DFT results

crystal, symmetry, functional, formation energy per atom [eV atom⁻¹]
Y5Ag4In, P4/mmm, r2SCAN, -0.38
W2RhB2, Immm, r2SCAN, -0.35
RbLiLa2S4, Cmcm, r2SCAN+rVV10, -2.17
Al2SnBr8, C2/m, r2SCAN+rVV10, -1.12
Ba3 Si1, Pnma, r2SCAN+rVV10, -0.28
Ge3 Sc1, Pm-3m, r2SCAN, -0.22
CrSb(SeO3)4, P21/c, r2SCAN+U, -1.24
F5 Fe1 Sr1, Immm, r2SCAN+U, -3.30